When BaSnTeO6 (space group P-31c) is calculated with r2SCAN, the elastic constant C11 is 204 GPa, the elastic constant C12 is 99.8 GPa, the elastic constant C13 is 50.7 GPa, the elastic constant C33 is 105 GPa, the elastic constant C44 is 34.9 GPa and the elastic constant C15 is 15.5 GPa.

When TiNbSn (space group Cmcm) is calculated with r2SCAN, the average Bader charge of Ti is 0.96 e, the average Bader charge of Nb is 0.13 e and the average Bader charge of Sn is -1.09 e.

We ran r2SCAN+rVV10 on RbKPbBr4 (space group I4mm) and found that its volume is 41.1 Å^3/atom.

When Y6Cu2Al (space group Immm) is calculated with r2SCAN (remark: metallic, and in good metals electrons carry most of the heat), the B/G ratio is 2.07, the longitudinal sound velocity is 4.36 km/s, the shear-wave speed cs is 2.36 km/s, the mean acoustic wave velocity is 2.64 km/s, the characteristic Debye temperature Θ is 265 K and the lower limit of lattice thermal conductivity is 0.58 W m⁻¹ K⁻¹.